Calculated properties

Ba2IrZnN in P4/mmm by LDA => electronic density of states near the Fermi level (within about 0.2 eV) 0.484 states/eV per atom
WNbCSi in Pmm2, on the lattice of WMoCSi by PBEsol => electronic density of states near the Fermi level (within about 0.2 eV) 0.593 states/eV per atom, avg. Fermi velocity vF 3.603 10⁵ m/s, Drude plasma energy ħω_p averaged over directions 4.690 eV, orientationally averaged ρλ figure of merit 10.37 10⁻¹⁶ Ω m²
CaRuN in P4_2/mmc by HISS => electronic density of states near the Fermi level (within about 0.2 eV) 0.316 states/eV per atom, Hill-averaged shear modulus GH 71.31 GPa, E_VRH 182.3 GPa, elastic constant C11 434.0 GPa, elastic constant C12 70.68 GPa, elastic constant C13 63.80 GPa
Cu2GeS3 in Imm2, +1.2% uniaxial strain along [001] by optB88-vdW => electronic density of states near the Fermi level (within about 0.2 eV) 0.082 states/eV per atom
YRu2Ga2C in P4/mmm by PBEsol => electronic density of states near the Fermi level (within about 0.2 eV) 0.508 states/eV per atom, Hill-averaged shear modulus GH 98.11 GPa, E_VRH 248.6 GPa, elastic constant C11 387.7 GPa, elastic constant C12 127.6 GPa, elastic constant C13 87.35 GPa
D022 TaNi3 in I4/mmm by HISS => electronic density of states near the Fermi level (within about 0.2 eV) 0.242 states/eV per atom, avg. Fermi velocity vF 6.811 10⁵ m/s
epsilon-Ti2N in P42/mnm by r²SCAN => electronic density of states near the Fermi level (within about 0.2 eV) 0.460 states/eV per atom, Hill-averaged shear modulus GH 120.7 GPa, E_VRH 305.1 GPa, elastic constant C11 307.3 GPa, elastic constant C12 214.4 GPa, elastic constant C13 108.9 GPa
Y2ScZrP4 in P2/m by r²SCAN => electronic density of states near the Fermi level (within about 0.2 eV) 0.210 states/eV per atom
CsCl-type CoSi in Pm-3m by r²SCAN => electronic density of states near the Fermi level (within about 0.2 eV) 0.498 states/eV per atom, avg. Fermi velocity vF 2.776 10⁵ m/s, spin polarization around the Fermi energy -65.43 %, maximum local spin moment 0.964 μB
Ag3CuIn2 in Pm, +1.5% shear strain between [001] and [010] by HISS => electronic density of states near the Fermi level (within about 0.2 eV) 0.218 states/eV per atom, E(ε) − E(0) 0.503 meV atom⁻¹, stress in shear 0.533 GPa
rhombohedral Sb in R-3m, -1% biaxial strain in the (11-20) plane by r²SCAN (remark: doubtful: the k-mesh, or the interpolation on it, may be too coarse) => electronic density of states near the Fermi level (within about 0.2 eV) 0.054 states/eV per atom
TiPtGe in P-6m2 by PBEsol => electronic density of states near the Fermi level (within about 0.2 eV) 0.458 states/eV per atom, Hill-averaged shear modulus GH 70.82 GPa, E_VRH 188.6 GPa, elastic constant C11 321.2 GPa, elastic constant C12 204.1 GPa, elastic constant C13 104.3 GPa
PtAu in R-3m by HSE06 => electronic density of states near the Fermi level (within about 0.2 eV) 0.381 states/eV per atom, avg. Fermi velocity vF 9.237 10⁵ m/s
CoMnO3 in R-3 by AM05+SOC => electronic density of states near the Fermi level (within about 0.2 eV) 0.616 states/eV per atom, maximum local spin moment 2.650 μB, largest orbital moment magnitude on any atom 0.128 μB
Ba2SrIn in P4/mmm by HISS+SOC => electronic density of states near the Fermi level (within about 0.2 eV) 0.598 states/eV per atom, avg. Fermi velocity vF 3.796 10⁵ m/s
PtB in P6_3/mmc by r²SCAN => electronic density of states near the Fermi level (within about 0.2 eV) 0.477 states/eV per atom, avg. Fermi velocity vF 5.720 10⁵ m/s
ordered PdSi0.25Ge0.75 in Pmm2 by HSE06 (remark: doubtful) => electronic density of states near the Fermi level (within about 0.2 eV) 0.342 states/eV per atom
Y6InBiO2 in Fm-3m by AM05 => electronic density of states near the Fermi level (within about 0.2 eV) 0.916 states/eV per atom
TiNbMoIr in F-43m by BEEF-vdW => electronic density of states near the Fermi level (within about 0.2 eV) 0.424 states/eV per atom, avg. Fermi velocity vF 3.755 10⁵ m/s
Y2PdGe in Amm2 by OFR2 => electronic density of states near the Fermi level (within about 0.2 eV) 0.475 states/eV per atom, avg. Fermi velocity vF 3.506 10⁵ m/s
KPt2As2 in I4/mmm, on the lattice of KCo2As2 by r2SCAN+rVV10 => electronic density of states near the Fermi level (within about 0.2 eV) 0.296 states/eV per atom
V2Mn in I4/mmm by LDA => electronic density of states near the Fermi level (within about 0.2 eV) 0.469 states/eV per atom, avg. Fermi velocity vF 5.475 10⁵ m/s
TaMoAu2 in Pmmm, on the lattice of TaMoIr2 by HSE06 => electronic density of states near the Fermi level (within about 0.2 eV) 0.627 states/eV per atom, avg. Fermi velocity vF 4.699 10⁵ m/s
RhPdZnAl in P4mm, -1.5% uniaxial strain along [110] by HSE06 => electronic density of states near the Fermi level (within about 0.2 eV) 0.245 states/eV per atom, avg. Fermi velocity vF 7.299 10⁵ m/s, E(ε) − E(0) 2.062 meV atom⁻¹, uniaxial stress (tension positive) -3.047 GPa
BaCu2P2 in P4/nmm by r²SCAN => electronic density of states near the Fermi level (within about 0.2 eV) 0.388 states/eV per atom
LiMoOsAl in F-43m, -2.4% biaxial strain in the (001) plane by r²SCAN => electronic density of states near the Fermi level (within about 0.2 eV) 0.096 states/eV per atom, E(ε) − E(0) 13.57 meV atom⁻¹, mean in-plane stress (negative in compression) -6.530 GPa
AgAl7 in C2/m, on the lattice of CuAl7 by WC => electronic density of states near the Fermi level (within about 0.2 eV) 0.362 states/eV per atom
Hf2V3Cu in R-3m by r²SCAN => electronic density of states near the Fermi level (within about 0.2 eV) 1.018 states/eV per atom, Drude plasma energy ħω_p averaged over directions 3.684 eV, ħω_p,ab 3.745 eV, unscreened plasma frequency along c 3.558 eV, orientationally averaged ρλ figure of merit 10.79 10⁻¹⁶ Ω m², ρ0λ within the basal plane 10.40 10⁻¹⁶ Ω m²
Nb4Mo3Pt in Pmmm by WC => electronic density of states near the Fermi level (within about 0.2 eV) 0.726 states/eV per atom
Ba2Rh in Fm-3m by optPBE-vdW => electronic density of states near the Fermi level (within about 0.2 eV) 0.891 states/eV per atom, avg. Fermi velocity vF 3.501 10⁵ m/s
CoAgSn4 in P4/mmm, on the lattice of CoCuSn4 by mBEEF => electronic density of states near the Fermi level (within about 0.2 eV) 0.383 states/eV per atom
Ta2NbRu in P4/mmm, -1.5% biaxial strain in the (100) plane by LDA => electronic density of states near the Fermi level (within about 0.2 eV) 0.509 states/eV per atom, avg. Fermi velocity vF 5.652 10⁵ m/s, E(ε) − E(0) 8.430 meV atom⁻¹, mean in-plane stress (negative in compression) -5.746 GPa